Calculated properties

* trigonal MgPbSnSe₃ (P3m1): PET-OMAD-S (machine-learned potential) formation energy -0.72 eV/atom
* tetragonal HfPdZn₄ (P4/mmm), neutral missing zinc atom (13-fold site), 24-atom host supercell: r²SCAN density of states N(E) averaged over approximately E_F ± 0.4 eV 0.478 states/eV per atom
* tetragonal CaZr₄Zn₅(101) slab (P4/mmm), 9.9 Å thick film: AM05 (remark: doubtful: it includes the strain energy of another functional's geometry) γ_surf 1.95 J/m^2
* trigonal HfPtSe₂Te₂ (P-3m1), sulfur at the tellurium position, 1 out of 8: HSEsol density of states N(E) averaged over approximately E_F ± 0.4 eV 0.099 states/eV per atom
* hexagonal NbSe₂ (P6₃/mmc), platinum at the niobium position (site 2 of 2), 1 out of 16: HSE06+D3(BJ) (remark: doubtful: the cells may differ in a second way, such as a distortion that only some of them made, so their differences needn't come from the stated change) density of states N(E) averaged over approximately E_F ± 0.4 eV 0.366 states/eV per atom
* CdZn4Se2Te3 (Cm), (010) surface, 6.3 Å film: vdW-DF2 (remark: doubtful: it includes the strain energy of another functional's geometry) γ_surf 0.31 J/m^2
* BaMg6Ag4 (P-6m2): HSE06 density of states N(E) averaged over approximately E_F ± 0.4 eV 0.481 states/eV per atom
* tetragonal TiWCr₂N₂ (P4mm), oxygen at the nitrogen position (next to 1 Cr, 1 Ti and 4 W), 1 out of 8: MS0 density of states N(E) averaged over approximately E_F ± 0.4 eV 0.390 states/eV per atom
* orthorhombic Ga₆NP₅ (C222), neutral missing phosphorus atom (site 2 of 3), vs. pure elements, 24 atoms/cell: revTPSS (remark: doubtful: it includes the strain energy of another functional's geometry) formation energy 2.70 eV
* tetragonal ZrSiO₄ (I4₁/amd), gallium at the zirconium position, 1 out of 6: r²SCAN (remark: doubtful: the moment doesn't fit the electron count, so bands are partly filled on this k-mesh) total magnetic moment per cell 0.776 μB, highest spin moment of any atom 0.061 μB
* rhombohedral Co₂NiAu₆Ga₆ (R3): HSE06 density of states N(E) averaged over approximately E_F ± 0.4 eV 0.413 states/eV per atom
* monoclinic RuRhCo₃ (Cm): r²SCAN V/N 12.4 Å³ per atom
* Mo2ReSnS8 (Imm2), W substituting for Mo, 1 in 4: rev-vdW-DF2 density of states N(E) averaged over approximately E_F ± 0.4 eV 0.118 states/eV per atom
* orthorhombic LuBiO₃ (Pnma): HSE06 formation energy -2.35 eV/atom
* tetragonal Ta₄FePt (P4/mcc): SCAN+rVV10 (remark: doubtful: it includes the strain energy of another functional's geometry) formation energy -0.34 eV/atom
* rhombohedral Ti₂Au₂C(10-11) slab (R-3m), 10.5 Å thick film: HSE06 density of states N(E) averaged over approximately E_F ± 0.2 eV 0.400 states/eV per atom